ordered Sn0.5Si0.5O2 in Cmmm; PET-MAD-S 1.6 (machine-learned potential); minimum optical phonon frequency ω_min at the Γ point (imaginary modes negative) 153.0 cm⁻¹
ordered Cd0.8Zn0.2Te in Cm, -1.5% biaxial strain in the (001) plane; Stillinger-Weber (force field); cell volume per atom 32.2 Å³ per atom